First-principles data

| Compound | System | Functional | Remark | Result |
|---|---|---|---|---|
| a-SiO2 (4.1 OH/nm²) | trimethylaluminium adsorbed on a full inhibitor layer of bis(dimethylamino)dimethylsilane (bound by SiMe2(NMe2)2 + H* → SiC4H12N* + C2H7N; 2.1 per nm²), less one molecule per cell,, 1.45 nm² supercell | r2SCAN+rVV10 | one patch of a glass that a learned potential made; the reference layer relaxed to a lower form; the slab has a lower form | shortest distance from the molecule's Al to an inhibitor's N 2.08 Å; height of the precursor's Al relative to the undisturbed layer's topmost non-H atom 0.8 Å; net molecular charge in the adsorbed state (Bader partitioning) 0.01 e |
| the gas-phase dissociative electron attachment e⁻ + FeCpH(CO) → FeCp(CO) + H⁻ | - | ωB97M-V//ωB97X-D3(BJ) | not checked against measurements | minimum energy thermochemically required for the reaction at 0 K 1.53 eV |